CrRuCl6 (R-3) by r²SCAN+U -> calculated bandgap 0.0 eV
FrCaI3 (P63/mmc) by hybrid DFT (HSE06) -> calculated bandgap 4.3 eV
KTaI6 (F-43m) by hybrid DFT (HSE06) -> calculated bandgap 1.7 eV
Na4VO4F (Cc) by DFT (PBE) -> calculated bandgap 4.1 eV
Mn9Ga7Ge4 (P4mm) by DFT (r2SCAN) -> calculated bandgap 0.0 eV
K3(BH4)H2 (P3m1) by DFT (PBE) -> calculated bandgap 3.6 eV
Pt2ZrS6 (P-31m) by hybrid DFT (HSE06) -> calculated bandgap 2.0 eV
chalcopyrite copper gallium sulfide by DD-RSH-CAM with spin-orbit coupling -> calculated bandgap 2.8 eV; vs experiment: band gap = 2.44 eV (chalcopyrite)
ScSBr (P3m1) by hybrid DFT (HSE06) -> calculated bandgap 3.6 eV
Ca2ThO4 (Pbam) by r²SCAN+rVV10 -> calculated bandgap 4.3 eV
Y2Mn3Fe (C2/m) by DFT (PBE) -> calculated bandgap 0.0 eV
La2C2Te (C2/m) by DFT (r2SCAN) -> calculated bandgap 0.0 eV